DFT results

Within PBEsol, the rhombohedral Ta12Cr (10-11) surface (R-3m) (4.6 Å thick) is found to have an electronic density of states near the Fermi level (within about 0.2 eV) of 1.372 states/eV per atom.
Within r2SCAN, the tetragonal MnNi2Zn (1 0 0) surface (I4/mmm) (7.5 Å thick) is found to have an electronic density of states near the Fermi level (within about 0.2 eV) of 0.427 states/eV per atom, a spin polarization near the Fermi level of -30.92 % and a maximum local spin moment of 4.009 Bohr magnetons.
Within HSE12s, the (100) surface of BaZn3Ga (I4mm) (6.7 Å film) (remark: doubtful) is found to have an electronic density of states near the Fermi level (within about 0.2 eV) of 0.569 states/eV per atom.
Within LDA, hexagonal La3NiSn (P63/mmc) is found to have an electronic density of states near the Fermi level (within about 0.2 eV) of 1.148 states/eV per atom.
the orthorhombic Ni4GeSi (1 0 0) surface (Pmn21) (5.6 Å thick) was studied in r2SCAN, where its electronic density of states near the Fermi level (within about 0.2 eV) equals 0.630 states/eV per atom.
the tetragonal Zr4WZn3 (1 1 0) surface (P4/mmm) (4.7 Å thick) was studied in PBEsol, where its electronic density of states near the Fermi level (within about 0.2 eV) equals 1.094 states/eV per atom.
the hexagonal PtPd3 (11-20) surface (P-6m2) (8.2 Å thick) was studied in HSEsol (remark: doubtful), where its electronic density of states near the Fermi level (within about 0.2 eV) equals 1.247 states/eV per atom.
Within MS1, orthorhombic TiNiGeSi (Pmn21) is found to have an electronic density of states near the Fermi level (within about 0.2 eV) of 0.276 states/eV per atom.
Within r2SCAN, tetragonal Sc4HfCu5 (P4/mmm) is found to have an electronic density of states near the Fermi level (within about 0.2 eV) of 0.771 states/eV per atom.
Within r2SCAN+rVV10, the trigonal FeCoNi2 (11-20) surface (P-3m1) (7.4 Å thick) is found to have an electronic density of states near the Fermi level (within about 0.2 eV) of 0.987 states/eV per atom, a spin polarization near the Fermi level of -66.75 % and a maximum local spin moment of 3.254 Bohr magnetons.
Within r2SCAN, the tetragonal NiAu2In (1 0 0) surface (I4/mmm) (8.1 Å thick) (remark: doubtful) is found to have an electronic density of states near the Fermi level (within about 0.2 eV) of 0.535 states/eV per atom.
NbMoPt4 (Pmmm) was studied in WC, where its electronic density of states near the Fermi level (within about 0.2 eV) equals 0.601 states/eV per atom.